Compound & Space group & System & Theory & Refractive index at 589 nm including spin-orbit coupling (for photon energies below the direct gap) & Optical birefringence at λ = 589 nm (spin-orbit interaction included, provided ħω is below the direct bandgap) \\
\hline
Li₂SrSnS₄ & I4̄2m & gap: HSE06, wavelength: 589, thickness: 500 & PBE with spin-orbit coupling, by independent particles and with the shift to HSE06's gap, at 589 nm & 2.35 & 0.055 \\
Cs₂NaIrF₆ & Fm3̄m & gap: G0W0, wavelength: 589, thickness: 500 & PBE with spin-orbit coupling, by independent particles and with the shift to G0W0's gap, at 589 nm & 1.57 & 0.000 \\